formula	space group	method	superconducting temperature at other mu star (0.10) [K]	superconducting temperature at other mu star (0.16) [K]
BaIrGe<sub>3</sub>	I4mm	r2SCAN	0.56	0.00
Ba<sub>2</sub>Ga<sub>7</sub>Sn	P-4m2	r2SCAN	0.43	0.00
YbMgGa4	P-6m2	r2SCAN	0.00	0.00
SrLaPd4In2	P-6m2	r2SCAN	0.14	0.00
ordered Mg<sub>0.5</sub>Cd<sub>0.5</sub>Ag	Fm-3m	r2SCAN	0.00	0.00
A15 V3Sb	Pm-3n	r2SCAN	2.4	0.58
ZrNbB<sub>4</sub>	P6/mmm	r2SCAN	1.1	0.00
Ca<sub>2</sub>In	Pnma	r2SCAN	0.00	0.00
Zr<sub>4</sub>C<sub>3</sub>O	Cmmm	r2SCAN	1.5	0.20
rock-salt ZrC	-	r2SCAN	0.00	0.00
Ti<sub>3</sub>AuC	Pm-3m	r2SCAN	0.00	0.00
Ta<sub>8</sub>W	I4/mmm	PBEsol + SOC	5.5	2.9
TaRu<sub>7</sub>	P-6m2	r2SCAN	9.1	5.0
CaAl<sub>4</sub>	I4/mmm	r2SCAN	0.76	0.13
NaCl-type ThP	-	r2SCAN	0.37	0.00
rock-salt YSe	Fm-3m	r2SCAN	7.5	5.0
Ta	Im-3m	r2SCAN	10	7.2
NbS	P-6m2	r2SCAN	5.9	2.5
Ba<sub>3</sub>Nb<sub>4</sub>O<sub>12</sub>	Im-3m	r2SCAN	0.00	0.00
AlB2-type YB2	P6/mmm	r2SCAN	2.0	0.31
Pt<sub>2</sub>CuIn	P4/mmm	r2SCAN	0.00	0.00
LaIrIn5	P4/mmm	r2SCAN	0.00	0.00
TiTaC<sub>2</sub>	R-3m	r2SCAN	5.1	1.7
Ni2GeSi	Pmn21	r2SCAN	0.00	0.00